Calculations on an N dangling bond (backed by two Si and one Al) (charge 0; spin moment 1 μB; 1.1 Å into the amorphous Si3N4 from the interface at the metal face (0001) of Al0.25Ga0.75N; nearest its centre are N at 0.0 Å, Si at 1.7 Å and Si at 1.8 Å) in a stack of Si3N4 on polar Al0.25Ga0.75N surfaces with PBEsol on HSE06 geometries (remark: atoms' shifts narrowly missed their lab check; one small model of the interface; the carrier is trapped on other atoms nearby) yield a defect-induced initial-state N 1s core-level shift for one atom 0.0 Å from the defect center of -1.25 eV, a defect-induced initial-state Si 2p core-level shift for one atom 1.7 Å from the defect center of -0.23 eV, a defect-induced initial-state Si 2p core-level shift for one atom 1.8 Å from the defect center of -0.41 eV, a defect-induced initial-state Al 2p core-level shift for one atom 1.9 Å from the defect center of -0.24 eV, a defect-induced initial-state N 1s core-level shift for one atom 2.6 Å from the defect center of 0.81 eV and a defect-induced N 1s core-level binding energy shift (initial-state approximation, single atom at 2.8 Å from the defect centre, lower-valued of 2 groups there) of -0.13 eV. With PBEsol on r2SCAN geometries, we obtain for interstitial O (1.8 Å into the amorphous Ta2O5 from the electrode's outer plane; nearest its centre are O at 0.0 Å, Ti at 1.8 Å and Ti at 1.9 Å) in a stack of amorphous Ta2O5 layer between (001)-oriented TiN electrodes with an additional 5.2 oxygen atoms per square nanometre (remark: atoms' shifts narrowly missed their lab check; one small model of the interface; includes a wider rearrangement of the stack) a defect-induced initial-state N 1s core-level shift for one atom 2.5 Å from the defect center of -0.17 eV, a defect-induced initial-state N 1s core-level shift for one atom 2.6 Å from the defect center of -0.14 eV, a defect-induced initial-state O 1s core-level shift for one atom 2.8 Å from the defect center of -0.07 eV, a defect-induced O 1s core-level binding energy shift (initial-state approximation, single atom at 2.9 Å from the defect centre, lower-valued of 2 groups there) of 0.02 eV, an initial-state O 1s core-electron binding energy shift (ΔCEBE) induced by the defect on one atom lying 2.9 Å from its centre, the higher in value of 2 classes at that radius of 0.20 eV and a defect-induced initial-state O 1s core-level shift for one atom 3.0 Å from the defect center of -0.09 eV.